DFT results

Crystal & Space group & expt. & Method & Result \\
\hline
As4S3 & Pnma, no. 62 & density = 3.58 g/cm³ (dimorphite (II), natural mineral) & HSE06+D3 & calculated minimum direct band gap 2.52 eV; calculated electronic band gap Eg with SOC included 2.49 eV; mass per unit volume 3.86 g/cm³; energy above the lowest-energy combination of other phases 39 meV per atom \\
AlLiGe2P4 & I-4, no. 82 & - & HSE06 hybrid DFT & calculated minimum direct band gap 2.06 eV; calculated electronic band gap Eg with SOC included 1.98 eV \\
BeCO3 & P4122 & - & HSE06 hybrid DFT & calculated minimum direct band gap 8.26 eV \\
K2(NO2)(NO3) & P21/m & - & HSE06 hybrid DFT & calculated minimum direct band gap 4.54 eV \\